First-principles data

At the ωB97M-V//ωB97X-D3(BJ) level, the gas-phase dissociative electron attachment e⁻ + SiMe2(iPr) → SiMe(iPr)⁻ + CH3 (remark: not checked against measurements) shows a thermochemical threshold energy at 0 K of 2.14 eV.